r²SCAN gives a Ga atom (neighbours O at 1.85, 1.91 and 1.96 Å; H at 1.54 Å; nearest metal Zn at 3.19 Å; 1.54 Å from the defect) at interstitial H (charge -1; as H on metal; nearest metals Ga at 1.5 Å, Ga at 3.6 Å, Ga at 3.6 Å and Zn at 3.9 Å) in InGaZnO4 (amorphous, low density, 4.75 g/cm³) (remark: such values missed their lab check; a learned potential made the glass; usually not the lowest form at this charge) a gallium-71 quadrupolar coupling C_Q of -32.2 MHz and a quadrupole asymmetry parameter η of 0.35.

r²SCAN predicts that a Ga atom (bonded to 4 O at 1.81 to 1.89 Å) in amorphous mixed oxide of indium, gallium and zinc in the atomic proportions 1:3:2 (undefected host, quenched structure no. 5) (remark: such values missed their lab check; a learned potential made the glass) has a gallium-71 quadrupolar coupling C_Q of 21.0 MHz and a quadrupole asymmetry parameter η of 0.41.

HSE06 on r2SCAN geometries predicts that a Ga atom (bonded to 4 O; 3.74 Å from the defect) at interstitial H (charge -1; as a hydroxyl; nearest metals Ga at 2.3 Å, Zn at 2.4 Å, Ga at 2.7 Å, Ga at 2.8 Å and Zn at 2.9 Å) in amorphous gallium-zinc oxide (1:2 Ga:Zn) (remark: such values missed their lab check; a learned potential made the glass; metals trap two of the electrons, and in HSE06 such forms are almost never as stable as charge +1) has a gallium-71 quadrupolar coupling C_Q of 16.2 MHz.

r2SCAN with semicore states predicts that a Ga atom (bonded to 4 O at 1.84 to 1.85 Å) in amorphous mixed oxide of indium, gallium and zinc in the atomic proportions 2:2:1 (undefected host, quenched structure no. 4) (remark: such values missed their lab check; a learned potential made the glass) has a gallium-71 quadrupolar coupling C_Q of -14.0 MHz.

r²SCAN predicts that a Ga atom (bonded to 4 O; 3.04 Å from the defect) at interstitial H (charge +1; as a hydroxyl; nearest metals Zn at 2.3 Å, In at 2.6 Å, In at 2.7 Å, In at 2.7 Å and Zn at 3.0 Å) in amorphous In-Ga-Zn oxide (In:Ga:Zn = 5:1:3) (remark: such values missed their lab check; a learned potential made the glass) has a gallium-71 quadrupolar coupling C_Q of -18.1 MHz and a quadrupole asymmetry parameter η of 0.17.

r2SCAN with semicore states predicts that a Ga atom (bonded to 5 O at 1.85 to 2.02 Å) (the highest in coupling of 3 such) in amorphous Ga2O3 (defect-free, quenched sample 2) (remark: such values missed their lab check; a learned potential made the glass) has a gallium-71 quadrupolar coupling C_Q of -10.0 MHz.

r²SCAN predicts that a Ga atom (bonded to 4 O; 3.11 Å from the defect) at an O vacancy holding one H (charge +1; as H on metal; the missing O was bonded to 2 Ga and 1 Zn; nearest metals Ga at 1.8 Å, Zn at 2.2 Å, Ga at 2.8 Å, Ga at 3.1 Å and Ga at 3.3 Å) in amorphous gallium-zinc oxide (2:1 Ga:Zn) (remark: such values missed their lab check; a learned potential made the glass) has a gallium-71 quadrupolar coupling C_Q of -7.8 MHz and a quadrupole asymmetry parameter η of 0.22.

LAK on r2SCAN geometries predicts that a Ga atom (bonded to 5 O; 3.82 Å from the defect) at an O vacancy holding one H (charge +1; as H on metal; the missing O was bonded to 2 In and 1 Ga; nearest metals Ga at 1.6 Å, In at 2.1 Å, In at 2.9 Å, In at 3.1 Å and Ga at 3.2 Å) in amorphous mixed oxide of indium, gallium and zinc in the atomic proportions 4:2:3 (remark: such values missed their lab check; a learned potential made the glass) has a gallium-71 quadrupolar coupling C_Q of -19.2 MHz.